DFT results

[DFT (r2SCAN)] F2Sr2Te2Zn [P-4m2, No. 115]: shear modulus = 27.2 GPa, Young's modulus = 69.1 GPa, Poisson ratio = 0.27, density = 5.27 g/cm³, hydrostatic bulk modulus = 49.4 GPa, universal anisotropy index = 0.49
[r2SCAN+U] Sr2CoSi2O7 [P-421m]: shear modulus = 43.0 GPa, Young's modulus = 112 GPa, Poisson ratio = 0.31, density = 4.01 g/cm³, hydrostatic bulk modulus = 96.0 GPa, universal anisotropy index = 0.10
[DFT (r2SCAN)] beta-B5LaO9: shear modulus = 56.0 GPa, Young's modulus = 141 GPa, Poisson ratio = 0.26, density = 3.75 g/cm³, hydrostatic bulk modulus = 94.1 GPa, universal anisotropy index = 0.61
[DFT (r2SCAN)] Au2BaLaZn2 [P-3m1, No. 164]: shear modulus = 16.7 GPa, Young's modulus = 45.5 GPa, Poisson ratio = 0.37, density = 8.63 g/cm³, hydrostatic bulk modulus = 54.0 GPa, universal anisotropy index = 0.34
[r2SCAN+U] NiO6SbZn2 [P2_1/m, No. 11]: shear modulus = 78.5 GPa, Young's modulus = 205 GPa, Poisson ratio = 0.31, density = 6.66 g/cm³, hydrostatic bulk modulus = 176 GPa, universal anisotropy index = 0.19
[DFT (r2SCAN)] BaPdSc [P4/nmm, No. 129]: shear modulus = 6.1 GPa, Young's modulus = 16.2 GPa, Poisson ratio = 0.33, density = 4.84 g/cm³, hydrostatic bulk modulus = 11.2 GPa, universal anisotropy index = 2.5
[DFT (r2SCAN)] TaMo2 [P4/mmm]: shear modulus = 107 GPa, Young's modulus = 281 GPa, Poisson ratio = 0.32, density = 12.7 g/cm³, hydrostatic bulk modulus = 253 GPa, universal anisotropy index = 0.32
[r2SCAN+rVV10] Cr4GeTe8 [F-43m]: shear modulus = 16.4 GPa, Young's modulus = 43.4 GPa, Poisson ratio = 0.32, density = 6.01 g/cm³, hydrostatic bulk modulus = 41.3 GPa, universal anisotropy index = 0.10